Crystal & Space group & Case & Theory & Remark & Result & experiment \\
\hline
WC-type niobium nitride & P$\bar{6}$m2, hexagonal & Ge on the Nb site, 1-in-18 replacement & rev-vdW-DF2 & doubtful: it includes the strain energy of another functional's geometry & substitution energy 4.6 eV & - \\
PtTa2S4Se2 & - & Br substituting for Se in a sheet, 1 in 10 & HSE06 & doubtful: it includes the strain energy of another functional's geometry & substitution energy 0.2 eV & - \\
KIBr$_6$ & C2/m, monoclinic & - & ωB97X & - & computed widest gap near the Fermi level 5.891 eV; computed gap between filled and empty levels 5.891 eV & - \\
LiGaSi$_2$O$_6$ clinopyroxene (001) & C2/c, monoclinic & 7.4 Å thick film & HISS & doubtful: it includes the strain energy of another functional's geometry & surface energy 1.6 J/m2 & - \\
ScIn$_3$GaN$_5$ & R3m, rhombohedral & neutral N vacancy (next to 1 Ga and 3 In), 30-atom host supercell & r²SCAN+D3(BJ) & doubtful & net spin moment of the cell 0.125 μB; largest spin moment on one atom 0.014 μB & - \\
Ca$_2$MnPd$_9$ & P4/mmm, tetragonal & neutral Pd vacancy (site 4 of 4), vs. pure elements, 24 atoms/cell & r2SCAN & - & formation energy 1.1 eV & - \\
ScZrGa$_4$ (010) & Imm2, orthorhombic & 6.6 Å thick film & HSE12 & - & computed band gap 0.0 eV & - \\
2H-silver aluminate & - & Tl on the Al site, 1-in-8 replacement & HSE06 & - & lattice constant a 2.962 Å; lattice constant c 12.27 Å; mean distance from the doped site to its 6 nearest neighbours 2.157 Å; change in volume per atom 5.607 % & - \\
La$_2$IrAg (11$\bar{2}$0) & R$\bar{3}$m, rhombohedral & 8.4 Å thick film & r2SCAN & - & density of states within about 0.2 eV of the Fermi level 0.532 states/eV per atom & - \\
ScIr2In & P4/mmm & Pd substituting for Ir, 1 in 16 & SOGGA11 & doubtful: it includes the strain energy of another functional's geometry & substitution energy -0.4 eV & - \\
PbHgSn$_2$Se$_4$ & Cccm, orthorhombic & - & TASK & - & density of states within about 0.4 eV of the Fermi level 0.248 states/eV per atom & - \\
BaCaAg$_2$Zn$_2$ (11$\bar{2}$0) & P$\bar{3}$m1, trigonal & 9.3 Å thick film & HSE06 & doubtful: it includes the strain energy of another functional's geometry & surface energy 0.6 J/m2 & - \\
Ti (titanium) & P6/mmm, hexagonal & substitutional As impurity (11-fold site), 1-in-36 replacement & r2SCAN & - & substitution energy -1.5 eV & - \\
YZr$_2$Zn (110) & P4mm, tetragonal & 7.0 Å thick film & HSE06 & - & work function 3.4 eV & - \\
ScZrZn$_2$ (010) & Cmcm, orthorhombic & 4.7 Å thick film & BEEF-vdW & - & work function 3.6 eV & - \\
HfNbMn$_2$ (110) & Fm$\bar{3}$m, cubic & 6.5 Å thick film & mBEEF & doubtful & work function 4.3 eV & - \\
SrMg$_2$CrN$_4$ & Pmn2$_1$, orthorhombic & - & HISS & - & computed smallest direct gap 3.489 eV; hole mass (harmonic mean over directions) 1.657 m_e & - \\
Ta$_3$Pt & Pm$\bar{3}$n, cubic & - & mBEEF & - & computed band gap 0.0 eV & band gap = 0 eV (A15, a metal, no gap) \\
CaMg2CdTe3Se & Immm & - & HSE06 & doubtful & hole mass (harmonic mean over directions) 0.915 m_e & - \\
Zr$_4$C$_3$O & Cmmm, orthorhombic & P on the O site, 1-in-4 replacement & WC & - & density of states within about 0.4 eV of the Fermi level 0.258 states/eV per atom & - \\
Ti$_5$Rh$_4$Pt (110) & P4/mmm, tetragonal & 6.1 Å thick film & LDA & - & work function 4.1 eV & - \\
3C-SrIrO$_3$ & - & - & PBEsol & - & formation energy -1.7 eV/atom & - \\
RuCo$_2$PtAl$_4$ (11$\bar{2}$0) & R$\bar{3}$m, rhombohedral & 10.3 Å thick film & PBEsol & - & surface energy 2.1 J/m2 & - \\
InSnSb & P3m1, trigonal & - & r2SCAN & doubtful & density of states within about 0.4 eV of the Fermi level 0.455 states/eV per atom & - \\